Computed values

When AgAlSTe [C2] (C2 order) is calculated with LDA (remark: doubtful: it includes the strain energy of another functional's geometry), the E − E(I212121 ordering) is 5.583 meV per atom.